First-principles data

r²SCAN+rVV10 run on amorphous SiOₓ with x = 1.75 (modelled as Si40O70), reaction Si-Si + HBr → Si-Br + H-Si of one molecule with one Si-Si bond, at one 2.37 Å bond picked for a low transition state, with the attacked Si bonded to 3 O and 1 Si, and the leaving Si to 3 O and 1 Si at angles of 107°, 110° and 112° to the bond (remark: the glass is a bond-switching model; other bonds change too) finished: zero-point correction to the transition-state energy (relative to the free gas and the empty glass) = 0.02 eV
r²SCAN+rVV10 run on organosilicate glass (SiCOH) with CH2 as a quarter of its bridges (modelled as Si32C16O48H32), reaction Si-C + HBr → Si-Br + H-C of one molecule with one Si-C bond, at one 1.87 Å bond picked for a low transition state, with the attacked Si bonded to 2 O and 2 C, and the leaving C to 2 H and 2 Si at angles of 108°, 108° and 120° to the bond (remark: the glass is a bond-switching model; rough, as the saddle's unstable mode wasn't resolved) finished: zero-point correction to the transition-state energy (relative to the free gas and the empty glass) = 0.10 eV
r²SCAN+rVV10 run on a-LaAlO₃, reaction Al-O + H2O → Al-OH + H-O of one molecule with one Al-O bond, single typical site, bond length 1.78 Å, target Al coordination: 4 O, leaving O coordination: 2 Al and 1 La, angles to the bond at O: 114°, 122° (remark: a learned potential made the glass) finished: zero-point correction to the transition-state energy (relative to the free gas and the empty glass) = 0.03 eV
r²SCAN+rVV10 run on amorphous GeS2, reaction Ge-S + NH3 → Ge-NH2 + H-S of one molecule with one Ge-S bond, at one 2.15 Å bond picked for a low transition state, with the attacked Ge bonded to 3 S, and the leaving S to 2 Ge at an angle of 105° to the bond (remark: a learned potential made the glass; the highest of 2 saddles) finished: zero-point correction to the transition-state energy (relative to the free gas and the empty glass) = -0.06 eV